DFT results

Hf₂N₂Se (Immm) by r²SCAN (remark: doubtful) -> conduction-band effective mass 0.45 m0
lead hafnate (R3m), -1.5% biaxial strain in the (0001) plane by HSE -> a 5.744 Å, lattice constant c 7.334 Å, density ρ 10.31 g/cm^3, mean nearest-neighbour distance 2.097 Å, shortest bond length from Pb to its first coordination sphere 2.441 Å, d_max from Pb to its first coordination shell 2.441 Å